Simulation summary

* NiAs-type CrSe (P63/mmc), (21-30) surface: r2SCAN surface energy per unit area 0.60 J/m2
* CoTc₃(0001) slab (P6₃/mmc, no. 194): r2SCAN surface energy per unit area 2.62 J/m2